| Crystal | Symmetry | System | Functional | Band gap of the bands used, in HSE06 with spin-orbit coupling [eV] |
|---|---|---|---|---|
| Ga3InSe4 | P63mc | - | r²SCAN's bands fitted to HSE06's (with spin-orbit coupling) | 1.65 |
| Li2PbS4Si | I-42m | - | r²SCAN's bands fitted to HSE06's (with spin-orbit coupling) | 2.14 |
| AlCu2InTe4 | I-4 | - | r²SCAN's bands fitted to HSE06's (with spin-orbit coupling) | 1.34 |
| AgAlHg2Se4 | I-42m | - | r²SCAN's bands fitted to HSE06's (with spin-orbit coupling) | 0.93 |
| silver gallate (AgGaO2) | Pna21 | temperature: 300, bands: hse06, carriers: holes, doping: 19 | r²SCAN's bands fitted to HSE06's (with spin-orbit coupling) | 1.78 |
| CdMgSe2 | Pna21 | temperature: 300, bands: hse06, carriers: holes, doping: 19 | r²SCAN's bands fitted to HSE06's (with spin-orbit coupling) | 2.52 |
| AlCu2GaS4 | I-4 | - | r²SCAN's bands fitted to HSE06's (with spin-orbit coupling) | 2.60 |
| MgCdSn2P4 | I-4 | temperature: 600, bands: hse06, carriers: electrons, doping: 19 | r²SCAN's bands fitted to HSE06's (with spin-orbit coupling) | 1.72 |
| Mg2N3Sb | C2/m | temperature: 600, bands: hse06, carriers: holes, doping: 19 | r²SCAN's bands fitted to HSE06's (with spin-orbit coupling) | 3.62 |
| Ga4Sb2SeSn | I-42m | - | r²SCAN's bands fitted to HSE06's (with spin-orbit coupling) | 0.59 |
| bismuth oxysulphide (Bi2O2S) | Pnnm | - | r²SCAN's bands fitted to HSE06's (with spin-orbit coupling) | 1.23 |
| cuprite (red copper oxide) | - | - | r²SCAN's bands fitted to HSE06's (with spin-orbit coupling) | 1.85 |